## tetragonal SnNiAg2 [P4/nmm, No. 129]
PBEsol results
mean density of states in a window of roughly ±0.4 eV centred on EF: 0.471 states/eV per atom

## orthorhombic CuAuLi [Imma, No. 74], substitutional aluminum on the lithium site (AlLi), Al doping level: 12.5%
AM05 results
mean density of states in a window of roughly ±0.4 eV centred on EF: 0.315 states/eV per atom

## tetragonal HgPt5P [P4/mmm, No. 123], substitutional iridium on the platinum site (IrPt) (12-fold site), sublattice concentration 1/20
r2SCAN results
mean density of states in a window of roughly ±0.4 eV centred on EF: 0.509 states/eV per atom

## Si2CGe [P3m1], neutral Ge-on-C antisite, 36-atom cell
LDA results
mean density of states in a window of roughly ±0.4 eV centred on EF: 0.211 states/eV per atom